{"formula": "Hg7ZnAsTe7", "sg": "P1", "case": "close pair", "xc": "DFT-r2SCAN", "shortest distance between the two As atoms [Å]": 4.522}
{"formula": "B₂₄C₅As", "sg": "#8", "case": "middle pair", "xc": "DFT-r2SCAN", "shortest distance between the two As atoms [Å]": 4.381}
{"formula": "Ge₂Si₁₃As", "sg": "#1", "case": "far pair", "xc": "DFT-r2SCAN", "shortest distance between the two As atoms [Å]": 4.567}
{"formula": "Cd₃Zn₆Se₃AsTe₅", "sg": "#1", "case": "close pair", "xc": "DFT-r2SCAN", "shortest distance between the two As atoms [Å]": 4.095}